Task: estimate the r2SCAN+rVV10 result for H-terminated 4H-SiC(0001̄) (one H per top C atom) after adsorption of 4.1 H per nm² (0.98 nm² cell) (remark: a rebuilt layer, which a real surface needn't reach; on the hexagonally stacked one of this polytype's two terraces; this method missed its lab check on level shifts).
Answer: highest occupied level of the slab's upper half (relative to vacuum) -4.57 eV and lowest unoccupied level of the slab's upper half (relative to vacuum) -1.63 eV

Q: What does r2SCAN+rVV10 give for initially bare GaAs(110), after adsorbing 8.9 Cl per nm² (1.35 nm² cell) (remark: a rebuilt layer, which a real surface needn't reach; this method missed its lab check on level shifts)?
A: The highest occupied level of the slab's upper half (relative to vacuum) is -6.98 eV and the lowest unoccupied level of the slab's upper half (relative to vacuum) is -5.01 eV.

Q: What does r2SCAN+rVV10 give for initially clean InP(110) after adsorption of 24.5 O atoms per nm² (1.47 nm² cell) (remark: a rebuilt layer, which a real surface needn't reach; this method missed its lab check on level shifts)?
A: The highest occupied level of the slab's upper half (relative to vacuum) is -7.24 eV and the lowest unoccupied level of the slab's upper half (relative to vacuum) is -5.65 eV.

Q: What does HSE06//r2SCAN+rVV10 give for Ge(110), each top Ge atom capped by one H, after adsorption of 2.2 HCl nm⁻² (1.36 nm² cell) (remark: a rebuilt layer, which a real surface needn't reach; r2SCAN+rVV10 missed its lab check on level shifts)?
A: The highest occupied level of the slab's upper half (relative to vacuum) is -5.23 eV and the lowest unoccupied level of the slab's upper half (relative to vacuum) is -3.71 eV.

Q: What does r2SCAN+rVV10 give for an initially pristine (101̄0) surface of β-Si₃N₄ in which 1.5 nitrogen atoms per nm² have each been exchanged for 3 Br (1.32 nm² cell) (remark: a rebuilt layer, which a real surface needn't reach)?
A: The highest occupied level of the slab's upper half (relative to vacuum) is -6.14 eV and the lowest unoccupied level of the slab's upper half (relative to vacuum) is -3.01 eV.

Task: estimate the r2SCAN+rVV10 result for α-Al₂O₃(11̄02) (initially bare) after replacement of 1.6 O/nm² with 2 Cl per O (1.22 nm² cell) (remark: a rebuilt layer, which a real surface needn't reach).
Answer: highest occupied level of the slab's upper half (relative to vacuum) -7.52 eV and lowest unoccupied level of the slab's upper half (relative to vacuum) -2.38 eV

Task: estimate the HSE06//r2SCAN+rVV10 result for α-MoO₃(010) following HCl adsorption on the bare surface to θ = 0.8 nm⁻² (1.29 nm² cell) (remark: the slab may be too thin).
Answer: highest occupied level of the slab's upper half (relative to vacuum) -9.16 eV and lowest unoccupied level of the slab's upper half (relative to vacuum) -6.37 eV

Task: estimate the r2SCAN+rVV10 result for a rearranged form of amorphous InGaZnO4 with OH, after adsorbing 5.2 HCl per nm² (1.16 nm² cell) (remark: a rebuilt layer, which a real surface needn't reach; one patch of a glass that a learned potential made).
Answer: highest occupied level of the slab's upper half (relative to vacuum) -7.50 eV and lowest unoccupied level of the slab's upper half (relative to vacuum) -5.26 eV

Task: estimate the HSE06//r2SCAN+rVV10 result for hexagonal La₂O₃(0001) + 5.8 HF/nm² (adsorbed on the bare surface) (1.20 nm² cell) (remark: a rebuilt layer, which a real surface needn't reach).
Answer: highest occupied level of the slab's upper half (relative to vacuum) -4.93 eV and lowest unoccupied level of the slab's upper half (relative to vacuum) -0.84 eV

Q: What does HSE06//r2SCAN+rVV10 give for pristine p(2×2)-reconstructed Si₀.₅Ge₀.₅(100) slab with tilted dimers after H adsorption at 4.9 per nm² (1.23 nm² cell) (remark: one random arrangement of the alloy; r2SCAN+rVV10 missed its lab check on level shifts)?
A: The highest occupied level of the slab's upper half (relative to vacuum) is -5.27 eV and the lowest unoccupied level of the slab's upper half (relative to vacuum) is -3.97 eV.

Task: estimate the HSE06//r2SCAN+rVV10 result for Si(111), with one OH on each top Si atom (1.15 nm² cell).
Answer: highest occupied level of the slab's upper half (relative to vacuum) -4.70 eV and lowest unoccupied level of the slab's upper half (relative to vacuum) -3.17 eV

Task: estimate the HSE06//r2SCAN+rVV10 result for a rearranged form of bare monoclinic ZrO2(001), after adsorbing 2.8 HF per nm² (1.07 nm² cell) (remark: a rebuilt layer, which a real surface needn't reach).
Answer: highest occupied level of the slab's upper half (relative to vacuum) -8.39 eV and lowest unoccupied level of the slab's upper half (relative to vacuum) -2.70 eV